When an oxygen vacancy defect next to hydrogen in an interstitial position in HfZrO4 [Pc, no. 7] (2Hf+2Zr-coordinated O site (mean 2.19 Å), net spin polarization 1 μB in the 0 charge state and 0 μB in the -1 charge state, 0 state taken in its metastable configuration) is calculated with r²SCAN (remark: one charge is never the lowest (negative U); such energies were too low in their lab check), the vertical optical ionization energy, electron to the conduction band, initial charge state -1 is 1.46 eV.